| compound | symmetry | theory | density [g/cm³] | mean distance to the nearest neighbour [Å] | lattice constant a [Å] | lattice constant b [Å] | lattice constant c [Å] | mean distance from the Hf site to its 7 nearest neighbours [Å] |
|---|---|---|---|---|---|---|---|---|
| YHfCoNi | Pmc2_1 | DFT-PBE | 8.986 | 2.615 | 4.233 | 5.136 | 6.546 | 2.757 |